{"compound": "Ir3Ga2S2", "space_group": "R-3m", "method": "r2SCAN+rVV10", "net spin moment [μB per atom]": 0.00}
{"compound": "Mg3HgS4", "space_group": "P-43m", "method": "HSE06", "net spin moment [μB per atom]": 0.00}
{"compound": "Lu2Sc2Ag3Al", "space_group": "P-4m2", "method": "PBEsol", "net spin moment [μB per atom]": 0.00}
{"compound": "Sc2Os3Al", "space_group": "P6_3/mmc", "method": "LDA", "net spin moment [μB per atom]": 0.00}
{"compound": "La4O2NTe2F", "space_group": "C222", "method": "r²SCAN", "net spin moment [μB per atom]": 0.00}
{"compound": "Ba5Ni6O12", "space_group": "P1", "method": "r2SCAN+U", "remark": "the magnetic order is undecided", "net spin moment [μB per atom]": 0.00}
{"compound": "HfTi3N5", "space_group": "Cmcm", "method": "PBEsol", "net spin moment [μB per atom]": 0.00}
{"compound": "K2Cd2W2Te4Br3Cl3", "space_group": "R3", "method": "r2SCAN+rVV10", "net spin moment [μB per atom]": 0.00}
{"compound": "KYMg2S4", "space_group": "P-3m1", "method": "r²SCAN", "net spin moment [μB per atom]": 0.00}
{"compound": "Y3Te2Se2", "space_group": "Cmmm", "method": "r2SCAN+rVV10", "net spin moment [μB per atom]": 0.00}
{"compound": "SrCaPbSe3", "space_group": "I4mm", "method": "r2SCAN+rVV10", "net spin moment [μB per atom]": 0.00}
{"compound": "ReOs6Ir", "space_group": "Pmm2", "method": "r²SCAN", "net spin moment [μB per atom]": 0.00}
{"compound": "CdTiO3", "space_group": "Pnma", "method": "HSE06", "net spin moment [μB per atom]": 0.00}
{"compound": "SnB12Cl12", "space_group": "Cm", "method": "r²SCAN", "net spin moment [μB per atom]": 0.00}
{"compound": "WRuGe", "space_group": "F-43m", "method": "HSE06", "net spin moment [μB per atom]": 0.00}
{"compound": "ZrNbWO6(AsO4)", "space_group": "P2", "method": "r2SCAN+rVV10", "net spin moment [μB per atom]": 0.00}
{"compound": "Li11NiV3O10F5", "space_group": "C2", "method": "r2SCAN+U", "remark": "the magnetic order is undecided", "net spin moment [μB per atom]": 0.03}
{"compound": "YHF2", "space_group": "Fm-3m", "method": "r²SCAN", "net spin moment [μB per atom]": 0.00}
{"compound": "LaMg5Sb9Se9S11", "space_group": "Cm", "method": "r²SCAN", "net spin moment [μB per atom]": 0.00}
{"compound": "PdPtS2", "space_group": "P42/m", "method": "r²SCAN", "net spin moment [μB per atom]": 0.00}
{"compound": "NiAs-type ScTe", "space_group": "P63/mmc", "method": "r2SCAN+rVV10", "net spin moment [μB per atom]": 0.00}
{"compound": "RhVO4", "space_group": "Cc", "method": "r2SCAN+U", "net spin moment [μB per atom]": 0.00}
{"compound": "Ni(OH)2", "space_group": "P-3m1", "method": "r2SCAN+U+rVV10", "net spin moment [μB per atom]": 0.00}
{"compound": "L12 HfAl3", "method": "r²SCAN", "net spin moment [μB per atom]": 0.00}
{"compound": "Co3RhSi8", "space_group": "Pm-3m", "method": "r²SCAN", "net spin moment [μB per atom]": 0.00}
{"compound": "InAl3As4", "space_group": "P-43m", "method": "r²SCAN", "net spin moment [μB per atom]": 0.00}
{"compound": "LiSc2Au", "space_group": "F-43m", "method": "r²SCAN", "net spin moment [μB per atom]": 0.00}
{"compound": "Cs2ReN3", "space_group": "Cc", "method": "r²SCAN", "net spin moment [μB per atom]": 0.00}
{"compound": "Mg2Hf3N4", "space_group": "R-3m", "method": "r²SCAN", "net spin moment [μB per atom]": 0.00}
{"compound": "BaGe2B6", "space_group": "R3m", "method": "r²SCAN", "net spin moment [μB per atom]": 0.00}
{"compound": "CdAlSiAs3", "space_group": "Cm", "method": "r2SCAN+rVV10", "net spin moment [μB per atom]": 0.00}
{"compound": "LaThSc2Sb4", "space_group": "R-3m", "method": "r²SCAN", "net spin moment [μB per atom]": 0.00}